Task: estimate the r2SCAN result for ordered Ta0.5Nb0.5C (P6_3/mmc).
Answer: E_f -0.6 eV per atom

Q: What does r2SCAN+rVV10 give for CuMg4O5 (I4/m)?
A: The E_f is -2.5 eV per atom.

Q: What does r2SCAN give for Hf2Nb5Ga3Al20 (Cmmm)?
A: The E_f is -0.4 eV per atom.

Task: estimate the r2SCAN result for Zr2Ni2Sn (P42/mnm).
Answer: E_f -0.6 eV per atom

Task: estimate the HSE06 result for lanthanum disilicate (P2_1/c).
Answer: E_f -3.3 eV per atom

Task: estimate the r2SCAN result for SrTh2(CN2)2N2 (R-3m).
Answer: E_f -1.3 eV per atom

Q: What does r2SCAN+rVV10 give for Bi16MoSb15Te48 (Cm)?
A: The E_f is -0.2 eV per atom.

Q: What does r2SCAN give for Zn3C4H4Cl6 (P-1)?
A: The E_f is -0.8 eV per atom.

Task: estimate the r2SCAN result for LiTa6Nb12C15S6 (P31m).
Answer: E_f -0.8 eV per atom

Q: What does r2SCAN give for CuGeAsTe (Pmn2_1)?
A: The E_f is -0.1 eV per atom.

Task: estimate the HSE06 result for ZnGeMoO6 (P4_2nm).
Answer: E_f -1.7 eV per atom

Task: estimate the r2SCAN result for Ti4Fe7Si (P-3m1).
Answer: E_f -0.3 eV per atom

Task: estimate the r2SCAN result for ordered TiVGa0.5Al0.5C (P-6m2).
Answer: E_f -0.7 eV per atom

Task: estimate the HSEsol result for PtSc6Cl10 (P-1).
Answer: E_f -2.0 eV per atom

Task: estimate the r2SCAN+rVV10 result for YAg5Te4 (P2/c).
Answer: E_f -0.4 eV per atom

Task: estimate the r2SCAN result for AgCuAl2Se4 (I-42m).
Answer: E_f -0.7 eV per atom

Task: estimate the HSEsol result for EuGe16Te31 (P1).
Answer: E_f -0.1 eV per atom

Q: What does r2SCAN give for Sc2Zr7N10 (P6_3/mmc)?
A: The E_f is -1.9 eV per atom.

Task: estimate the r2SCAN result for Ba18NiHf8O36 (I4/mmm).
Answer: E_f -3.3 eV per atom

Task: estimate the r2SCAN result for Tc3Co (Pmm2).
Answer: E_f 0.0 eV per atom

Task: estimate the r2SCAN+rVV10 result for AuRhS2 (R-3m).
Answer: E_f -0.5 eV per atom

Task: estimate the r2SCAN result for α-MoO3 (Pnma).
Answer: E_f -2.0 eV per atom
Experiment gives MoO3 (Pnma) a formation enthalpy of -745.17 kJ/mol (orthorhombic, 298.15 K, combustion calorimetry).

Q: What does HSE06 give for AlSi2S (P-3m1)?
A: The E_f is -0.5 eV per atom.

Task: estimate the r2SCAN result for Ca7Ge9O24 (P1).
Answer: E_f -2.4 eV per atom